First-principles data

When the dissociation of adsorbed HCOOH into adsorbed CHOH and O on the Rh(211) surface precovered with 1.7 MeCp ligands per nm² (1.78 nm² of surface per periodic cell) is calculated with RPBE//rev-vdW-DF2 (remark: the layer has a lower arrangement that the search missed; the clean surface's cell may differ in width), the transition-state destabilization relative to the clean surface, both energies referenced to the gas (positive = less stable) is 0.00 eV.
We ran optB88-vdW//rev-vdW-DF2 on the elementary step CH3OH* → CH2OH* + H* on Cl-covered Mo(110) with 8.9 preadsorbed Cl atoms per nm² (1.12 nm² of surface per periodic cell) (remark: the same calculation in rev-vdW-DF2 missed its lab check on clean surfaces' barriers; the layer rearranges into a higher form than its reference, and a lower one may exist; it binds differently on the clean surface) and found that its transition-state destabilization relative to the clean surface, both energies referenced to the gas (positive = less stable) is 1.49 eV.
When the reaction SiH3CH3* → SiH2CH3* + H* on Si-terminated Mo3Si(110) precovered with 8.9 Si per nm² (1.35 nm² cell) is calculated with r2SCAN+rVV10//rev-vdW-DF2 (remark: the same calculation in rev-vdW-DF2 missed its lab check on clean surfaces' barriers; the barrier may be too low, as DFT didn't follow the whole path; it binds differently on the clean surface), the transition-state destabilization relative to the clean surface, both energies referenced to the gas (positive = less stable) is 1.26 eV.
When the reaction Si3H8* → SiH3SiH2SiH2* + H* on Si-terminated CoSi2(111) precovered with 1.8 PF3 per nm² (1.12 nm² cell) is calculated with RPBE//rev-vdW-DF2 (remark: the clean surface's value is doubtful; it binds differently on the clean surface), the transition-state destabilization relative to the clean surface, both energies referenced to the gas (positive = less stable) is 0.35 eV.
When the step Al(CH3)3* → Al(CH3)2* + CH3* on the (110) surface of NiAl, Al/Ni-terminated, precovered with 1.2 iPr-dad per nm² (1.64 nm² cell, iPr-dad: 1,4-diisopropyl-1,4-diazabutadiene) is calculated with optB88-vdW//rev-vdW-DF2 (remark: the same calculation in rev-vdW-DF2 missed its lab check on clean surfaces' barriers; the clean surface's cell may differ in width), the transition-state destabilization relative to the clean surface, both energies referenced to the gas (positive = less stable) is -0.14 eV.
When the reaction SiH2Cl2* → SiHCl2* + H* on Si-terminated tetragonal WSi2(112) precovered with 9.6 CO per nm² (1.24 nm² cell) is calculated with rev-vdW-DF2 (remark: this method missed its lab check on clean surfaces' barriers; the layer has a lower arrangement that the search missed; the surface itself rearranges; counts from the reactant's rearranged layer; the top may be too high, as its layer is in a higher form than the reactant's; the search may have missed a lower arrangement of the layer; may include a further rebuilding of the surface; the layer is metastable; only an estimate, as no saddle converged; it binds differently on the clean surface), the transition-state destabilization relative to the clean surface, both energies referenced to the gas (positive = less stable) is 1.40 eV.
We ran r2SCAN+rVV10//rev-vdW-DF2 on the reaction IrF6* → IrF5* + F* on Al/Ir-terminated IrAl(110) precovered with 6.8 CH3 per nm² (1.02 nm² cell) (remark: the same calculation in rev-vdW-DF2 missed its lab check on clean surfaces' barriers; the saddle has no imaginary mode on a rigid slab; it binds differently on the clean surface) and found that its transition-state destabilization relative to the clean surface, both energies referenced to the gas (positive = less stable) is 0.27 eV.
We ran rev-vdW-DF2 on the reaction Si3H8* → SiH3SiH2SiH2* + H* on Si-terminated NbSi2(10-12) precovered with 7.8 CH3O per nm² (1.53 nm² cell) (remark: this method missed its lab check on clean surfaces' barriers; the barrier may be too high, as the path starts above the reactants' lowest state; the surface itself rearranges; the layer rearranges into a higher form than its reference, and a lower one may exist; it binds differently on the clean surface) and found that its transition-state destabilization relative to the clean surface, both energies referenced to the gas (positive = less stable) is 3.02 eV.
We ran optB88-vdW//rev-vdW-DF2 on the reaction SiH3CH3* → CH3* + SiH3* on Co/Si-terminated CoSi(100) precovered with 1.9 (Cp) per nm² (1.56 nm² cell) (remark: the same calculation in rev-vdW-DF2 missed its lab check on clean surfaces' barriers; the clean surface was searched harder than the layer; the clean surface's cell may differ in width; the clean surface's value is doubtful) and found that its transition-state destabilization relative to the clean surface, both energies referenced to the gas (positive = less stable) is 0.19 eV.
When the reaction Ru(chd)(CO)3* → Ru(chd)(CO)2* + CO* on Ru(10-15) precovered with 5.9 O per nm² (1.69 nm² cell, chd: 1,3-cyclohexadiene) is calculated with rev-vdW-DF2 (remark: this method missed its lab check on clean surfaces' barriers; the layer rearranges into a higher form than its reference, and a lower one may exist; the search may have missed a lower arrangement of the layer; it binds differently on the clean surface), the transition-state destabilization relative to the clean surface, both energies referenced to the gas (positive = less stable) is 1.53 eV.
We ran RPBE//rev-vdW-DF2 on the reaction Cu(hfac)(cod)* → Cu(CF3C(O)CC(CF3)O)(cod)* + H* on Al-terminated θ-CuAl2(001) precovered with 3.8 CH3 per nm² (1.83 nm² cell, cod: 1,5-cyclooctadiene, hfac: hexafluoroacetylacetonate) (remark: the surface itself rearranges; the search may have missed a lower arrangement of the layer; the clean surface was searched harder than the layer; the clean surface's value is doubtful; it binds differently on the clean surface) and found that its transition-state destabilization relative to the clean surface, both energies referenced to the gas (positive = less stable) is 0.82 eV.
When the reaction SiH3N(CH3)2* → N(CH3)2* + SiH3* on Si-terminated tetragonal MoSi2(112) precovered with 19.4 Mo per nm² (1.24 nm² cell) is calculated with RPBE//rev-vdW-DF2 (remark: the barrier may be too high, as the path starts above the reactants' lowest state; the surface itself rearranges; the layer rearranges into a higher form than its reference, and a lower one may exist; it binds differently on the clean surface), the transition-state destabilization relative to the clean surface, both energies referenced to the gas (positive = less stable) is -1.32 eV.